According to r2SCAN, Nb4ZnSnC2 (P-6m2) has a total DOS at the Fermi energy calculated with SOC of 0.51 per eV per atom.
At the r2SCAN level, YbZr2Ru3 (P4/mmm) shows a volume of 17.8 Å^3/atom.
According to r2SCAN, PdAsSe (P213) has a C11 of 170 GPa, a C12 of 71.7 GPa and a C44 of 33.8 GPa.
According to r2SCAN, Sr3Ni2P3 (Cmcm) has an ε2 at 0.5 eV excluding the intraband (Drude) term of 9.0, an ε2 at 0.75 eV excluding the intraband (Drude) term of 13, an ε2 at 1 eV excluding the intraband (Drude) term of 9.7, an ε2 at 1.25 eV excluding the intraband (Drude) term of 13, an ε2 at 1.5 eV excluding the intraband (Drude) term of 11 and an ε2 at 2 eV excluding the intraband (Drude) term of 11.
According to r2SCAN, AuSc4N3 (P63/mmc) has a R(450 nm) of 19 %, a R(550 nm) of 23 %, a R(633 nm) of 37 % and a R(650 nm) of 39 %.
At the r2SCAN+rVV10 level, RbTl2LaCl6 (R3) shows a ⟨q_Bader⟩(Rb) of 0.87 e, a ⟨q_Bader⟩(Tl) of 0.76 e, a ⟨q_Bader⟩(La) of 2.11 e and a ⟨q_Bader⟩(Cl) of -0.75 e.
According to r2SCAN, SmCo2B2 (I4/mmm) has a volume of 12.3 Å^3/atom.
At the r2SCAN level, Sc2InSi (Amm2) shows an E_f of -0.58 eV per atom.
At the r2SCAN+U level, BaPuTi2O6 (Pmmm) shows a magnetization of 0.56 T and a spin polarisation P(EF) of 100 %.
At the r2SCAN+rVV10 level, C15H14BrN2O3V (Pc) shows an E(VB) − E(VB−1) of 0.00 eV.
At the r2SCAN level, La3Co4Ga2 (C2/m) shows a C44 of 34.2 GPa, a C55 of 23.5 GPa, a C66 of 22.6 GPa, a C15 of -9.5 GPa, a C25 of 17.5 GPa and a C35 of 20.0 GPa.
At the r2SCAN level, ScNi4Cu2 (I4/mmm) shows a volume of 12.2 Å^3/atom.
According to HSE06, Tl4Sb2S5 (Cm) has a calculated band-gap energy of 1.38 eV.
According to r2SCAN, VMn2Fe5 (I4/mmm) has a magnitude of the Mn quadrupole coupling constant of 4.12 MHz and a highest Mn NQR frequency of 1.24 MHz.
At the r2SCAN level, YMg3Ag (P21/m) shows a N(EF) of 0.51 per eV per atom.
According to r2SCAN, Sr2Ni4Ga3 (Cmce) has a PDOS(EF) of strontium 4d orbitals per eV per atom of Sr of 0.35, a PDOS(EF) of nickel 3d orbitals per eV per atom of Ni of 0.52, a PDOS(EF) of gallium 4s orbitals per eV per atom of Ga of 0.054 and a PDOS(EF) of gallium 4p orbitals per eV per atom of Ga of 0.41.
According to r2SCAN, Ni2PdTe2 (C2/c) has an ε2 at 0.5 eV excluding the intraband (Drude) term of 78, an ε2 at 0.75 eV excluding the intraband (Drude) term of 36, an ε2 at 1 eV excluding the intraband (Drude) term of 29, an ε2 at 1.25 eV excluding the intraband (Drude) term of 28, an ε2 at 1.5 eV excluding the intraband (Drude) term of 22 and an ε2 at 2 eV excluding the intraband (Drude) term of 14.
According to r2SCAN+rVV10, C7H6AgNO2 (Pna21) has a C44 of 13.1 GPa, a C55 of 6.3 GPa and a C66 of 4.9 GPa.
At the HSE06 level, Cu3(PO4)2 (P-3m1) shows a calculated band-gap energy of 3.40 eV.
At the r2SCAN+rVV10 level, FrAuH2 (R-3m) shows an E_f of -0.26 eV per atom.
According to r2SCAN, Rb2AsOF5 (I4mm) has an E_f of -2.55 eV per atom.
At the r2SCAN+rVV10 level, TlCaTeI (R3m) shows a mn* parallel to the (001) plane of 0.84 m0 and an electron effective mass along the c axis of 6.0 m0.
At the r2SCAN level, Ca3Sn (P63/m) (remark: metallic, and in good metals electrons carry most of the heat) shows a ratio of bulk modulus to shear modulus of 1.39, a longitudinal sound velocity vL of 4.06 km s⁻¹, a transverse sound velocity of 2.46 km s⁻¹, an average speed of sound of 2.72 km s⁻¹, a Debye characteristic temperature of 256 K and an amorphous limit of the lattice thermal conductivity of 0.50 W/(m K).
At the r2SCAN+U level, YBi2MnO6 (P1) shows a 4d-projected electron count per Y site in the occupied bands of 1.2, an Y 4d-band center vs. VBM (occupied states) of -3.42 eV, a 6s-projected electron count per Bi site in the occupied bands of 1.7, a Bi 6s-band center vs. VBM (occupied states) of -8.60 eV, a 6p-projected electron count per Bi site in the occupied bands of 1.4 and a Bi 6p-band center vs. VBM (occupied states) of -3.68 eV.